ordered MoS₁.₅Te₀.₅, sheet, biaxial in-plane strain ε = +3% by PBE → EA 4.39 eV
tetragonal Fe₄Co₃Pd intermetallic [P4/mmm, no. 123], P4/mmm ordered phase, 33% dissimilar pairs by PBEsol → average volume per atom 11.6 A^3/atom